DFT results

- Na3TeF (Pm-3m, No. 221), +1.5% biaxial strain in the (001) plane: WC electron effective mass 0.23 electron masses
- LaAgF4 (P4/mmm, No. 123): DD-r2SCANH calculated band gap 6.89 eV
- Mg3Y3PtCu2 (P-62m): SevenNet-l3i5 (machine-learned potential) volume 21.6 Å³ per atom
- Sc2Ti3N4 (P-3m1, No. 164), +1% biaxial strain in the (0001) plane: optPBE-vdW density of states within about 0.2 eV of the Fermi level 0.484 states/eV per atom, energy relative to the unstrained cell 2.919 meV/atom, mean in-plane stress, positive in tension 4.371 GPa
- Pd5P (C2/m): MACE-MPA-0 (machine-learned potential) lowest optical phonon at the zone centre (negative if imaginary) 62.36 cm⁻¹
- TaNbCo2Al4 (P-4m2): DFT-PBEsol density of states within about 0.2 eV of the Fermi level 0.566 states/eV per atom, shear modulus (Hill average) 58.73 GPa, Young's modulus (Hill average) 154.0 GPa, elastic constant C11 187.5 GPa, elastic constant C12 134.9 GPa, elastic constant C13 100.3 GPa
- MoSi4C5 (R3m, No. 160), +1% biaxial strain in the (0001) plane, other dimensions held: GFN1-xTB (tight binding) density of states within about 0.2 eV of the Fermi level 0.161 states/eV per atom
- C18H8N4Te2 (C2/m, No. 12), +2% biaxial strain in the (001) plane, other dimensions held: HSE06+D3(BJ) density of states within about 0.4 eV of the Fermi level 0.069 states/eV per atom
- CsBaP (F-43m, No. 216): BLYP lowest optical phonon at the zone centre (negative if imaginary) 69.45 cm⁻¹
- manganese hexafluorotitanate (Fm-3m, No. 225), -0.5% biaxial strain in the (111) plane: DFT-r2SCAN (remark: doubtful) hole mass (harmonic mean over directions) 1.512 m_e
- InGa4Al2Sb7 (R3m, No. 160), -3% biaxial strain in the (0001) plane: DFT-PBEsol energy relative to the unstrained cell 19.82 meV/atom, mean in-plane stress, positive in tension -3.675 GPa
- Mn2NiO2F5 (P-1, No. 2): PBE+U magnetic moment 0.90 μB per atom
- Co7Ni2Cu (P3m1, No. 156), -2.4% uniaxial strain along [0001]: DFT-PBEsol density of states within about 0.2 eV of the Fermi level 0.858 states/eV per atom, spin polarisation near the Fermi level -62.11 %, largest spin moment on one atom 1.588 μB, energy relative to the unstrained cell 7.235 meV/atom, uniaxial stress, positive in tension -9.325 GPa
- Ni3AgIn4 (P4/mmm), P4/mmm order with 50% unlike pairs: DFT-r2SCAN volume 16.3 Å³ per atom
- CdSe (Fm-3m), +1.5% uniaxial strain along [001], other dimensions held: MACE-MPA-0 (machine-learned potential) energy relative to the unstrained cell 1.448 meV/atom, uniaxial stress, positive in tension 1.252 GPa
- CaPt2GeSi (P4/nmm, No. 129): MS1 formation energy -0.89 eV per atom